DFT results

tetragonal Mg11HgAs8 [I41]
functional: r²SCAN+rVV10
mass density: 3.73 g/cm³
decomposition energy (negative if stable): 39 meV per atom
cohesive energy of the solid: 2.94 eV/atom

monoclinic CaAlO(BO3) [C2/c]
functional: r²SCAN
static relative permittivity: 7

Hf2TiTaAl3 [P6mm]
functional: r²SCAN
E_form: -0.4 eV/atom

tetragonal tungsten monophosphide [I41md]
functional: r²SCAN
G: 129 GPa
modulus of elasticity: 332 GPa

monoclinic Cr20O29S [C2]
functional: r²SCAN+U
E_form: -2.3 eV/atom

hexagonal LiBe3B4N [P-6m2]
functional: r²SCAN
net spin moment: 0.0 μ_B/atom

monoclinic Si3H4 [P21/m]
functional: r²SCAN
net spin moment: 0.0 μ_B/atom

orthorhombic CaPt3O6 [Cmmm]
functional: first-order quasi-harmonic phonons in HSE06 (with r²SCAN's k-mesh correction)
HSE06 volume at 300 K including vibrational effects: 11.80 Å³/atom
fraction of the positive expansion contribution compensated by NTE modes (mode Grüneisen parameter γi < 0) at 300 K, calculated with HSE06: 2 %
HSE06 a-axis CTE at 300 K: 5.1 ppm/°C
axial TEC (1/b)(db/dT) at 300 K from HSE06: 5.2 ppm/°C
coefficient of linear thermal expansion αc along c at 300 K calculated with the HSE06 hybrid functional: 3.9 ppm/°C
minimum linear thermal expansion coefficient over all directions at 300 K (HSE06): 3.9 ppm/°C